Simulation summary

When a 2D form of VSe2H (two layers, turned 180°, Se over H) is calculated with HSE06+D3, the calculated smallest direct gap is 2.612 eV and the binding energy of the two layers is 0.309 J/m².
When a 2D form of MgSnSi2O6 is calculated with HSE12 (remark: doubtful), the electron affinity is 0.69 eV.
We ran TM on Cr4CoRh (space group F-43m, No. 216) (1 + 1 superlattice) (remark: doubtful: it includes the strain energy of another functional's geometry) and found that its energy of formation is 0.17 eV/atom.
We ran PBEsol+SOC on CoNiPt2 (space group Pmmm, No. 47) (2 + 2 superlattice) and found that its density of states within about 0.4 eV of the Fermi level is 1.331 states/eV per atom, its largest spin moment on one atom is 1.825 μB and its largest orbital moment on one atom, in size is 0.115 μB.
When MnCo2 (space group Fd-3m, No. 227) is calculated with AM05, the net moment is 2.28 μB/atom.
When Nb6GeSb (space group P-4m2, No. 115) (2 + 2 superlattice) is calculated with MS-B86bl, the density of states within about 0.4 eV of the Fermi level is 0.908 states/eV per atom.
We ran r2SCAN on Cs2MoBr6 (space group P-3m1, No. 164) and found that its volume is 35.0 Å³/atom.
When La4Se3S3 (space group Pm) (1 + 1 superlattice) is calculated with PET-OMat-S (machine-learned potential), the bulk modulus is 54 GPa.